Computed values

r2SCAN run on cubic molybdenum (Im-3m), Si_Mo-H_i pair, 108-site supercell, pair separation 2.89 Å, 2 common host neighbors, H coordinated by 4 Mo finished: change in the relaxation volume on pairing = 0.1 Å³, largest displacement of a host atom = 0.08 Å, Bader charge of Si = -0.54 e, shortest Si-Mo distance = 2.71 Å, displacement of Si off the lattice site = 0.05 Å, Bader charge of H = -0.52 e